Simulation summary

Q: What does PBE+D3(BJ) give for a nanosheet of HfTiS4 (P2/m, monoclinic) (2 monolayers)?
A: The mean distance to the closest neighbouring atom is 2.448 angstrom, the vertical distance between the top and bottom atoms is 8.596 angstrom and the average layer-to-layer distance is 5.670 angstrom.